Computed values

amorphous InGaZnO4 (cooled at 270 K/ps), O atom (bonded to 1 In, 1 Ga and 1 Zn; 2.11 Å from the defect) at interstitial H (charge +1; as a hydroxyl; nearest metals Ga at 2.4 Å, Zn at 2.4 Å, Zn at 2.6 Å, Zn at 2.9 Å and Zn at 3.2 Å) by r²SCAN (remark: such values missed their lab check; a learned potential made the glass) → quadrupole coupling C_Q of ¹⁷O -3.84 MHz, field-gradient asymmetry η 0.25
amorphous Ga-Zn mixed oxide with a molar Ga-to-Zn ratio of 1:1, O atom (bonded to 2 Ga and 1 Zn; 2.96 Å from the defect) at an O vacancy holding one H (charge -1; as H on metal; the missing O was bonded to 1 Ga and 3 Zn; nearest metals Ga at 1.5 Å, Zn at 1.7 Å, Zn at 1.8 Å, Zn at 2.0 Å and Ga at 3.3 Å) by HSE06 on r²SCAN geometries (remark: such values missed their lab check; a learned potential made the glass; metals trap two of the electrons, and in HSE06 such forms are almost never as stable as charge +1; the sign means little, as η is near 1) → quadrupole coupling C_Q of ¹⁷O 5.01 MHz
amorphous In-Ga-Zn oxide (In:Ga:Zn = 3:1:2), O atom (bonded to 2 In and 1 Ga; 2.90 Å from the defect) at an O vacancy holding two H (charge 0; as two H on metals; the missing O was bonded to 4 In; nearest metals In at 1.9 Å, In at 2.2 Å, In at 2.4 Å, In at 2.4 Å and Ga at 3.4 Å) by LAK on r²SCAN geometries (remark: such values missed their lab check; a learned potential made the glass) → quadrupole coupling C_Q of ¹⁷O 4.73 MHz
amorphous In-Ga mixed oxide with a molar In-to-Ga ratio of 3:1, O atom (of a hydroxyl; neighbours In at 2.15 Å (which has 5 O), In at 2.19 Å (5 O); H at 0.982 Å; 0.98 Å from the defect) at interstitial H (charge -1; as a hydroxyl; nearest metals In at 2.7 Å, In at 2.7 Å, In at 2.7 Å, Ga at 2.8 Å and In at 3.2 Å) by LAK on r²SCAN geometries (remark: such values missed their lab check; a learned potential made the glass; metals trap two of the electrons, and in HSE06 such forms are almost never as stable as charge +1; includes a lasting rearrangement of the glass) → quadrupole coupling C_Q of ¹⁷O -6.02 MHz, field-gradient asymmetry η 0.23
amorphous Ga-Zn oxide (Ga:Zn = 2:1), O atom (bonded to 2 Ga and 1 Zn; 3.60 Å from the defect) at an O vacancy holding one H (charge -1; as H on metal; the missing O was bonded to 2 Ga and 1 Zn; nearest metals Ga at 1.4 Å, Zn at 1.5 Å, Ga at 2.1 Å, Zn at 3.1 Å and Ga at 3.3 Å) by HSE06 on r²SCAN geometries (remark: such values missed their lab check; a learned potential made the glass; metals trap two of the electrons, and in HSE06 such forms are almost never as stable as charge +1; the sign means little, as η is near 1) → quadrupole coupling C_Q of ¹⁷O -5.57 MHz
amorphous In-Ga-Zn oxide (In:Ga:Zn = 2:1:2), O atom (bonded to 2 In and 1 Zn; to 3 In and 1 Zn without the defect; 3.14 Å from the defect) at interstitial H (charge -1; as H on metal; nearest metals Zn at 1.6 Å, In at 2.1 Å, Zn at 2.5 Å, Ga at 2.5 Å and Zn at 3.2 Å) by HSE06 on r²SCAN geometries (remark: such values missed their lab check; a learned potential made the glass; usually not the lowest form at this charge; includes a lasting rearrangement of the glass) → quadrupole coupling C_Q of ¹⁷O 4.68 MHz
amorphous In-Ga mixed oxide with a molar In-to-Ga ratio of 1:5, O atom (bonded to 2 In and 2 Ga; 3.83 Å from the defect) at interstitial H (charge +1; as a hydroxyl; nearest metals Ga at 2.3 Å, Ga at 2.4 Å, Ga at 2.5 Å, In at 3.1 Å and In at 3.2 Å) by LAK on r²SCAN geometries (remark: such values missed their lab check; a learned potential made the glass) → quadrupole coupling C_Q of ¹⁷O -2.48 MHz
amorphous 1:2:1 indium-gallium-zinc oxide, O atom (bonded to 2 In, 1 Ga and 1 Zn; 3.92 Å from the defect) at interstitial H (charge +1; as a hydroxyl; nearest metals Ga at 2.5 Å, Ga at 2.5 Å, In at 2.6 Å, Ga at 2.9 Å and Ga at 3.3 Å) by HSE06 on r²SCAN geometries (remark: such values missed their lab check; a learned potential made the glass) → quadrupole coupling C_Q of ¹⁷O 1.79 MHz